DFT results

- 4H-carborundum (P6<sub>3</sub>mc), Mn<sub>Si</sub>, quasicubic silicon position in the 4H lattice, net charge -2, 5 unpaired e⁻, defect conc. 1 x 10^20 cm^-3, free-carrier scattering not included: r2SCAN + T-matrix and Boltzmann transport (remark: this method missed its lab check on dopants that give free carriers; leaves out scattering by the defect's spin or reorientation) mean phonon-defect scattering rate from the mass change alone (2 THz) 0.070 ns⁻¹, mean phonon-defect scattering rate from the mass change alone (3 THz) 0.41 ns⁻¹, mean phonon-defect scattering rate from the mass change alone (4 THz) 1.6 ns⁻¹, mean phonon-defect scattering rate from the mass change alone (6 THz) 18 ns⁻¹, mean phonon-defect scattering rate from the mass change alone (8 THz) 100 ns⁻¹, mean phonon-defect scattering rate from the mass change alone (12 THz) 42 ns⁻¹